Se_Si at the 30° Shockley partial in Si (silicon) in Fd3̄m, cubic (Burgers vector 1/6⟨112⟩, line along ⟨110⟩, glide plane (111), core structure: glide set, with its core atoms paired along the line, one defect per 15.4 Å of line) was studied in HSE06 on r²SCAN geometries (remark: the same calculation in r2SCAN missed its lab check), where its binding energy to the dislocation (positive if they attract, Fermi level at mid-gap, charge 0 at the core and +1 in the bulk) equals 0.74 eV, its binding energy to the dislocation (positive if they attract, charge +1) equals 0.64 eV and its binding energy to the dislocation (positive if they attract, charge 0) equals 1.08 eV.

Li_i at the 30° Si-core Shockley partial in the basal plane of SiC (silicon carbide) in P6₃mc, hexagonal (4H polytype, Burgers vector 1/3⟨1-100⟩, line along ⟨11-20⟩, glide plane (0001), core structure: glide set, with its core atoms paired along the line, one defect per 12.3 Å of line) was studied in r²SCAN (remark: this method missed its lab check in Si), where its binding energy to the dislocation (positive if they attract, charge +1) equals 0.86 eV.